Simulation summary

[HSE12] Pt-Rh compound Pt3Rh [Pm-3m, cubic], on the lattice of Mn3Rh: lowest zone-center optical phonon frequency (negative if imaginary) = 228.8 cm^-1
[DFT (LDA)] RuRhGa2 [P4/mmm]: lowest zone-center optical phonon frequency (negative if imaginary) = 89.70 cm^-1
[PET-OMat-S (machine-learned potential)] Al5N3As2 [R3m]: lowest zone-center optical phonon frequency (negative if imaginary) = 21.30 cm^-1
[DFT-r2SCAN] Ba9Te2Se [C2/m, monoclinic]: lowest zone-center optical phonon frequency (negative if imaginary) = 14.76 cm^-1
[DFT (LDA)] lithium potassium molybdenum oxide (LiKMoO4) [I-4, tetragonal]: lowest zone-center optical phonon frequency (negative if imaginary) = 62.78 cm^-1
[DFT-PBEsol] hafnium titanium vanadium nitride (HfTiVN3) [Imm2, orthorhombic]: lowest zone-center optical phonon frequency (negative if imaginary) = 122.1 cm^-1
[rVV10] strontium bismuth selenide (Sr3Bi2Se6) [R-3m, rhombohedral], -1% uniaxial strain along [1-100]: lowest zone-center optical phonon frequency (negative if imaginary) = 23.93 cm^-1
[DFT-r2SCAN] In4AlAs4Sb [R3m]: lowest zone-center optical phonon frequency (negative if imaginary) = 32.33 cm^-1
[r²SCAN+D3(BJ)] hafnium tin selenide (HfSn2Se6) [C2/m, monoclinic]: lowest zone-center optical phonon frequency (negative if imaginary) = 28.52 cm^-1
[DFT-PBEsol] strontium manganese tin oxide (Sr2MnSnO6) [I4/m, tetragonal], +2.4% biaxial strain in the (001) plane, other dimensions held: lowest zone-center optical phonon frequency (negative if imaginary) = -77.22 cm^-1
[PET-OMat-S (machine-learned potential)] Ir-Co compound IrCo7 [Fm-3m, cubic], on the lattice of IrRh7: lowest zone-center optical phonon frequency (negative if imaginary) = 58.16 cm^-1
[SevenNet-l3i5 (machine-learned potential)] TaSi2C3 [I-4m2, tetragonal]: lowest zone-center optical phonon frequency (negative if imaginary) = 119.0 cm^-1
[SevenNet-0 (machine-learned potential)] In3Al2P3Sb2 [R3m, rhombohedral], +2.25% shear strain between [11-20] and [0001]: lowest zone-center optical phonon frequency (negative if imaginary) = 24.32 cm^-1
[DFT-r2SCAN] Be4Mg3Se2Te5 [R3m, rhombohedral]: lowest zone-center optical phonon frequency (negative if imaginary) = 23.19 cm^-1
[PET-OMat-S (machine-learned potential)] Ag-Cu-Au-Sn compound AgCu2AuSn2 [I4mm, tetragonal], +1.8% shear strain between [110] and [001] (remark: doubtful: the result may have an error that comes from the set-up or the analysis): lowest zone-center optical phonon frequency (negative if imaginary) = 46.71 cm^-1
[DFT (LDA)] lithium tin iodide (Li2SnI6) [R-3, rhombohedral]: lowest zone-center optical phonon frequency (negative if imaginary) = 55.23 cm^-1
[MACE-MPA-0 (machine-learned potential)] potassium copper oxide (KCuO) [I4/mmm, tetragonal]: lowest zone-center optical phonon frequency (negative if imaginary) = 58.66 cm^-1
[DFT-r2SCAN] LaLiSTe [R-3m], +0.75% biaxial strain in the (10-10) plane: lowest zone-center optical phonon frequency (negative if imaginary) = 52.93 cm^-1
[DFT-r2SCAN] InAl3SbAs3 [P3m1, trigonal]: lowest zone-center optical phonon frequency (negative if imaginary) = 44.47 cm^-1
[MACE-MPA-0 (machine-learned potential)] lanthanum copper silicide (LaCu2Si) [R-3m, rhombohedral], on the lattice of LaNi2Si: lowest zone-center optical phonon frequency (negative if imaginary) = 72.95 cm^-1
[DFT-r2SCAN] TaRhFe [P63/mmc]: lowest zone-center optical phonon frequency (negative if imaginary) = 97.92 cm^-1
[PET-OMat-S (machine-learned potential)] Hf4RuAl [I422]: lowest zone-center optical phonon frequency (negative if imaginary) = 41.09 cm^-1
[rVV10] CuF3 (copper(III) fluoride) [C2/m, monoclinic], -1.6% biaxial strain in the (001) plane: lowest zone-center optical phonon frequency (negative if imaginary) = 150.8 cm^-1
[GFN1-xTB (tight binding)] Ga2Al2As2PSb [P2, monoclinic]: lowest zone-center optical phonon frequency (negative if imaginary) = 47.73 cm^-1
[DFT-PBEsol] Ba2HFI2 [P-4m2, tetragonal], on the lattice of Ba2HFBr2: lowest zone-center optical phonon frequency (negative if imaginary) = 74.15 cm^-1, mean electronic dielectric constant ε_∞ = 4.825, mean long-wavelength refractive index = 2.197, signed birefringence (n_ε − n_ω) = 0.000
[DFT-r2SCAN] ordered Ge0.5Si2.5C [Amm2, orthorhombic], at 1.5 GPa: lowest zone-center optical phonon frequency (negative if imaginary) = 90.14 cm^-1
[DFT-PBEsol] Sr-Ag-Ga compound SrAg2Ga [R-3m, rhombohedral]: lowest zone-center optical phonon frequency (negative if imaginary) = 47.19 cm^-1
[PET-MAD-S 1.6 (machine-learned potential)] BaSI [Immm, orthorhombic]: lowest zone-center optical phonon frequency (negative if imaginary) = 43.02 cm^-1
[DFT-HSE06] TiMnRhGe [F-43m]: lowest zone-center optical phonon frequency (negative if imaginary) = 220.6 cm^-1
[DFT-PBEsol] tantalum hafnium vanadium nitride (Ta2HfVN4) [P4mm, tetragonal]: lowest zone-center optical phonon frequency (negative if imaginary) = 53.22 cm^-1
[SevenNet-0 (machine-learned potential)] Ti-Pt-Ni-Zn compound TiPtNiZn [I-4m2, tetragonal] (remark: doubtful: it relaxed to a cell whose proportions differ from the given one's by over 8%): lowest zone-center optical phonon frequency (negative if imaginary) = 74.17 cm^-1
[PET-MAD-S 1.6 (machine-learned potential)] Cu2SnSSe2 [Cmc2_1, orthorhombic]: lowest zone-center optical phonon frequency (negative if imaginary) = 45.33 cm^-1, lattice thermal conductivity (κ_xx + κ_yy + κ_zz)/3 at 300 K = 4.648 W/mK, Tr(κ_L)/3 at 300 K with zero isotopic mass variance = 4.696 W/mK